DFT results

* orthorhombic (NH4)2CrCl5·H2O (space group Pnma): r2SCAN+U+rVV10 absolute value of the nuclear quadrupole coupling constant of chromium 7.91 MHz, Cr NQR frequency ν_NQR (highest line) 4.15 MHz, principal EFG component V_zz at the O site -16.0 ×10²¹ V/m², EFG asymmetry (O) 0.53, absolute value of the nuclear quadrupole coupling constant of oxygen 9.91 MHz, O NQR frequency ν_NQR (highest line) 2.83 MHz
* Sr2MgMoO6 (space group C2/m): DFT (r2SCAN) electron m* (∥ b) 1.1 m0, effective electron mass at 2° to the c direction 1.1 m0, m_e* at 2° from the (100) plane normal 2.1 m0
* tetragonal Ca2 Ir1 Pd3 Sn4 (space group P-4m2): DFT (r2SCAN) B_0 90 GPa
* monoclinic FrAlF4·2H2O (space group C2/c): DFT (r2SCAN) E_form -2.34 eV per atom
* monoclinic Ni1 O6 Sb1 Sr2 (space group C2/m): r2SCAN+U principal EFG component V_zz at the Sr site -2.11 ×10²¹ V/m², EFG asymmetry (Sr) 0.99, absolute value of the nuclear quadrupole coupling constant of strontium 15.6 MHz, Sr NQR frequency ν_NQR (highest line) 2.38 MHz, principal EFG component V_zz at the Ni site -2.22 ×10²¹ V/m², EFG asymmetry (Ni) 0.01
* rhombohedral La8 N1 P3 Se4 (space group R-3m): r2SCAN+rVV10 plasma frequency ω_p 3.04 eV, Fermi velocity v_F (rms) 5.44 ×10⁵ m/s, electrical resistivity times electron MFP 30.3 ×10⁻¹⁶ Ω m², ħω_p,min 2.62 eV, ω_p,max 3.23 eV, ρ × λ (best axis) 27.4 ×10⁻¹⁶ Ω m²
* rhombohedral Au1 Ru2 Y4 (space group R-3m): DFT (r2SCAN) real part ε_1 of the complex permittivity for 633 nm light -6.1, imaginary part of the dielectric constant at a wavelength of 633 nm 19
* orthorhombic Ba3 Ge4 Zn4 (space group Immm): DFT (r2SCAN) mean atomic volume 24.7 Å^3/atom
* orthorhombic Al1 N1 O1 Zn1 (space group Pmc21): r2SCAN shifted to the HSE06 gap refractive index for 589 nm light polarised parallel to the a-axis 2.02, refractive index at 589 nm for light polarized along b 2.03, real part of the refractive index for E ∥ c at 589 nm 2.03
* triclinic C20H36I2N4NiO2 (space group P-1): r2SCAN+rVV10 principal EFG component V_zz at the Ni site -11.3 ×10²¹ V/m², EFG asymmetry (Ni) 0.97, absolute value of the nuclear quadrupole coupling constant of nickel 44.4 MHz, Ni NQR frequency ν_NQR (highest line) 25.4 MHz, principal EFG component V_zz at the O site -18.8 ×10²¹ V/m², EFG asymmetry (O) 0.88
* orthorhombic CsCmMo2O8 (space group Pccm): DFT (r2SCAN) absolute value of the nuclear quadrupole coupling constant of molybdenum 3.97 MHz, Mo NQR frequency ν_NQR (highest line) 1.17 MHz
* hexagonal Ga1 Sc6 Sn2 (space group P-62m): DFT (r2SCAN) D(E_F) with spin-orbit interaction 0.46 per eV per atom
* YTiIr2 (space group Fm-3m): DFT (r2SCAN) NN Ti–Ir separation 2.83 angstrom, NN Y–Ir separation 2.83 angstrom
* CsHgPuSe3 (space group Cmcm): r2SCAN+rVV10 Pu-projected spin moment magnitude from a calculation with spin-orbit coupling 4.69 μB, total spin magnetic moment with spin-orbit coupling 4.86 μB per formula unit
* monoclinic Ca3 Ga3 Ni1 (space group C2/m): DFT (r2SCAN) lightness in the CIE L*a*b* color space 82, CIELAB a* -1, b* coordinate in CIELAB colour space 7, CIELAB chroma C* 7
* Ba2SnSb2 (space group Cmc21), 119Sn Mössbauer spectrum: r2SCAN+rVV10 Sn IS vs. CaSnO3 or SnO2 2.40 mm/s, quadrupole splitting ΔE_Q of Sn 1.15 mm/s, principal EFG component V_zz at the Sn site -13.9 ×10²¹ V/m², EFG asymmetry (Sn) 0.04
* tetragonal Ba1 Bi1 Ca1 (space group P4/nmm): r2SCAN+rVV10 PDOS(E_F) of barium 5d orbitals per eV per atom of Ba 0.65, PDOS(E_F) of calcium 3d orbitals per eV per atom of Ca 0.12, PDOS(E_F) of bismuth 6s orbitals per eV per atom of Bi 0.010, PDOS(E_F) of bismuth 6p orbitals per eV per atom of Bi 0.087
* rhombohedral Mg1 S8 Sr3 Y3 (space group R-3m): r2SCAN+rVV10 11 component of the elastic stiffness tensor in Voigt notation 120 GPa, 12 component of the elastic stiffness tensor in Voigt notation 36.0 GPa, 13 component of the elastic stiffness tensor in Voigt notation 45.3 GPa, 33 component of the elastic stiffness tensor in Voigt notation 107 GPa, 44 component of the elastic stiffness tensor in Voigt notation 51.4 GPa, 14 component of the elastic stiffness tensor in Voigt notation -18.2 GPa
* monoclinic In1 Li2 S4 Sc1 (space group P2/m): DFT (r2SCAN) E_form -1.54 eV per atom
* orthorhombic Co5 Sc12 Sn1 (space group Immm): DFT (r2SCAN) average volume of scandium atoms by Bader partitioning 14.0 Å³, average volume of cobalt atoms by Bader partitioning 26.0 Å³, average volume of tin atoms by Bader partitioning 41.6 Å³
* rhombohedral Cu1 Mg2 Ni3 (space group R-3m): DFT (r2SCAN) absolute value of the nuclear quadrupole coupling constant of nickel 14.3 MHz, Ni NQR frequency ν_NQR (highest line) 7.87 MHz, principal EFG component V_zz at the Cu site -6.19 ×10²¹ V/m², EFG asymmetry (Cu) 0.00, absolute value of the nuclear quadrupole coupling constant of copper 32.9 MHz, Cu NQR frequency ν_NQR (highest line) 16.5 MHz
* tetragonal Cs1 Mn1 Na2 O4 (space group I-42m): hybrid DFT (HSE06) calculated bandgap 3.66 eV
* orthorhombic Ir1 Pt3 Sc4 (space group Pmmm): DFT (r2SCAN) plasma frequency ω_p 6.50 eV, Fermi velocity v_F (rms) 7.63 ×10⁵ m/s, electrical resistivity times electron MFP 9.21 ×10⁻¹⁶ Ω m², ħω_p,min 5.79 eV, ω_p,max 6.90 eV, ρ × λ (best axis) 8.26 ×10⁻¹⁶ Ω m²
* monoclinic Co1 Ir2 Rh1 (space group Cm): DFT (r2SCAN) PDOS(E_F) of cobalt 3d orbitals per eV per atom of Co 1.14, PDOS(E_F) of rhodium 4d orbitals per eV per atom of Rh 0.76, PDOS(E_F) of iridium 5d orbitals per eV per atom of Ir 0.72
* cubic Ba2 Ni1 O6 Ta1 (space group Fm-3m): hybrid DFT (HSE06) max. abs. magnetic moment per Ni atom (within atomic spheres) 1.38 μB, max. abs. magnetic moment per O atom (within atomic spheres) 0.10 μB
* orthorhombic Cs1 Gd1 Te3 Zn1 (space group Cmcm): r2SCAN+rVV10 max. atomic-sphere spin moment m_s 7.02 μB, energy difference E_non-AM − E_AM between the most stable non-altermagnetic and altermagnetic orders -1.0 meV per magnetic atom
* monoclinic C2H4O2N2 (space group P21/c): r2SCAN+rVV10 11 component of the elastic stiffness tensor in Voigt notation 25.9 GPa, 12 component of the elastic stiffness tensor in Voigt notation 10.8 GPa, 13 component of the elastic stiffness tensor in Voigt notation 19.2 GPa, 22 component of the elastic stiffness tensor in Voigt notation 36.6 GPa, 23 component of the elastic stiffness tensor in Voigt notation 28.1 GPa, 33 component of the elastic stiffness tensor in Voigt notation 75.6 GPa
* tetragonal As1 La2 Se1 (space group I41/amd): r2SCAN+rVV10 plasma frequency ω_p 4.13 eV, Fermi velocity v_F (rms) 6.97 ×10⁵ m/s, electrical resistivity times electron MFP 20.7 ×10⁻¹⁶ Ω m², ħω_p,min 3.95 eV, ω_p,max 4.22 eV, ρ × λ (best axis) 20.0 ×10⁻¹⁶ Ω m²
* monoclinic C16H12N2 (space group P21/c): r2SCAN+rVV10 principal EFG component V_zz at the N site -7.71 ×10²¹ V/m², EFG asymmetry (N) 0.15, absolute value of the nuclear quadrupole coupling constant of nitrogen 3.81 MHz, N NQR frequency ν_NQR (highest line) 3.00 MHz
* orthorhombic Al2 In1 Pd1 Pt2 Zr3 (space group Amm2): DFT (r2SCAN) 400–700 nm absorption cross section per volume of a sphere in water in the small-particle limit 13 μm²/μm³, 700–1350 nm absorption cross section per volume of a sphere in water in the small-particle limit 3.9 μm²/μm³
* monoclinic C4 I2 K2 N4 Pt1 (space group P21/c): DFT (r2SCAN) energy offset between the first and second valence bands 0.06 eV
* tetragonal Al1 Ga3 Rh4 Y2 (space group P-4m2): DFT (r2SCAN) Bader partial charge averaged over Y sites 1.82 e, Bader partial charge averaged over Rh sites -1.45 e, Bader partial charge averaged over Ga sites 0.17 e, Bader partial charge averaged over Al sites 1.66 e